First-principles data

When C2H2* on C-precovered Ir(111), 3.9 C nm⁻² (1.03 nm² of surface per periodic cell) is calculated with rev-vdW-DF2 (remark: the search may have missed a lower arrangement of the layer), the d_min(C–Ir), adsorbate C to surface Ir is 2.03 Å, the length of the C–H bond in the adsorbed state is 1.09 Å and the C–C bond distance in the adsorbate is 1.40 Å.